Within r²SCAN + SOC, conduction-band electrons in alpha-alane (AlH3) is found to have a 300 K Seebeck coefficient when doped to 1e+18 carriers per cubic centimeter of -358 μV/K, a 300 K Seebeck coefficient when doped to 1e+19 carriers per cubic centimeter of -173 μV/K and a 300 K Seebeck coefficient when doped to 1e+20 carriers per cubic centimeter of -50 μV/K.